First-principles data

- BeTlCl3 (C2/m), (1 1 0)-oriented surface, 13.6 Å thin film: HSE06 mean distance to the nearest neighbour 2.236 Å, distance between the film's outermost nuclei 12.29 Å, shortest distance between two atoms 1.945 Å